Simulation summary

We ran LDA (VWN) on GaNi<sub>4</sub>Y in Cmmm (in the unit cell of YNi<sub>4</sub>Si) and found that its density of states within about 0.2 eV of the Fermi level is 0.506 states/eV per atom. When NbLa<sub>2</sub>KO<sub>6</sub> in C2/m ((001) biaxial strain, ε = -1%) is calculated with PBEsol, the lowest optical phonon at the zone centre (negative if imaginary) is 96.97 cm⁻¹. When AuTi<sub>2</sub>Hf in P4/mmm is calculated with PBEsol, the energy of formation is -0.24 eV per atom. We ran PBEsol on ZrPdGe in P63mc and found that its resistivity times mean free path, ρλ (in the basal plane) is 36.77 10⁻¹⁶ Ω m², its resistivity times mean free path, ρλ (along c) is 35.57 10⁻¹⁶ Ω m², its Poisson's ratio (Hill average) is 0.305, its longitudinal speed of sound in a polycrystal is 5.256 km/s, its transverse speed of sound in a polycrystal is 2.784 km/s and its elastic Debye temperature is 358.3 K. We ran PET-OMat-S (machine-learned potential) on CaPtSn2Si in I4mm and found that its lowest optical phonon at the zone centre (negative if imaginary) is 65.51 cm⁻¹. We ran HSE06 on Al<sub>2</sub>Nb<sub>2</sub>Ti in P4/mbm and found that its density of states within about 0.2 eV of the Fermi level is 0.508 states/eV per atom. We ran HSE06 on AlGaBeSe<sub>4</sub> in I-4 ((001) biaxial strain, ε = +0.8%) and found that its volume is 22.7 Å³ per atom. We ran HSE06 on Bi<sub>2</sub>Ca<sub>2</sub>Ba in P-3m1 and found that its theoretical band gap is 1.65 eV. When Al2S3 in R-3c (at 4 GPa) is calculated with PBEsol (remark: without LO-TO splitting), the top optical phonon is 440 cm⁻¹. We ran r2SCAN+SOC on Nb2TiMo in C2/m and found that its volume is 17.0 Å³ per atom. We ran optB88-vdW on ordered ZnSnAs<sub>1.5</sub>Sb<sub>0.5</sub> in C2 ((001) biaxial strain, ε = -0.8%) and found that its theoretical band gap is 0.00 eV. When Ni2GeS4 in I-42m is calculated with r2SCAN (remark: doubtful: a missing or small moment may come from starting with too little spin, or none), the energy of formation is -0.35 eV per atom.